* NbWAlC in P63mc, neutral W vacancy, 32-atom cell, from the pure elements: DFT-PBE (remark: doubtful: it includes the strain energy of another functional's geometry) formation energy 1.39 eV
* rhombohedral ordered Cd0.5Zn0.5Se in R3m, neutral Cd on the Zn site, 28-atom supercell under +2% (0001) biaxial strain ({111} of the parent cubic lattice), pure-element chemical potentials: PET-OMat-S (machine-learned potential) formation energy 0.09 eV
* orthorhombic W2MoSi6 in Fmmm, neutral Si monovacancy (next to 1 Mo, 5 Si and 4 W), 27-atom cell, μi = μi(pure element): DFT-PBEsol (remark: doubtful: it includes the strain energy of another functional's geometry) formation energy 3.20 eV
* AlB2-type tantalum diboride in P6/mmm, neutral interstitial O atom, 24-atom supercell, Ta-rich conditions: DFT-PBEsol formation energy 2.42 eV
* tetragonal Cu2ZnPbS4 in I-4, neutral Cu monovacancy (site 1 of 2), 32-atom cell, μi = μi(pure element): PBE+D3 (remark: doubtful: it includes the strain energy of another functional's geometry) formation energy 1.18 eV
* tetragonal tin dioxide (SnO2) in I4/m, neutral interstitial Li atom, 36-atom supercell, O-rich conditions: DFT-PBEsol formation energy -2.20 eV
* monoclinic SnPtSSe3 in Pm, neutral S monovacancy (next to 2 Pt and 1 Sn), 24-atom cell, μi = μi(pure element): rev-vdW-DF2 formation energy 2.00 eV
* WTe2, neutral Te vacancy (site 1 of 2) in a sheet, 36-atom cell, W-rich: PET-OMAD-S (machine-learned potential) formation energy 2.09 eV
* trigonal Ba3N in P-31m, neutral N monovacancy, 24-atom supercell, Ba-rich conditions: DFT (LDA) formation energy 0.80 eV
* CdHgZn2S4 in P3m1, neutral Hg vacancy, 32-atom cell, from the pure elements: PET-MAD-S 1.6 (machine-learned potential) formation energy 2.45 eV
* trigonal In3As2Sb in P3m1, neutral As on the Sb site, 24-atom cell, μi = μi(pure element): PET-OMat-S (machine-learned potential) formation energy -0.31 eV
* Ti2NbTaSi4 in Pmmm, neutral Ta vacancy, 32-atom cell, from the pure elements: DFT-PBE formation energy 1.46 eV
* tetragonal TiMoRh3Co3 in P4mm, neutral Mo monovacancy, 32-atom cell, μi = μi(pure element): MACE-MPA-0 (machine-learned potential) formation energy 2.71 eV
* monoclinic ordered Ge0.5Si2.5N4 in Pm, neutral Si monovacancy (site 3 of 5), 28-atom cell, μi = μi(pure element): DFT-PBE formation energy 11.12 eV
* gamma-InSe in R3m, neutral In vacancy (site 2 of 2), 28-atom cell, In-rich: PET-MAD-S 1.6+D3(BJ) (machine-learned potential) formation energy 2.31 eV
* hexagonal AuAg3 in P-6m2, neutral Ag monovacancy (next to 9 Ag and 3 Au), 36-atom supercell, Ag-rich conditions: PET-MAD-S 1.6 (machine-learned potential) formation energy 0.83 eV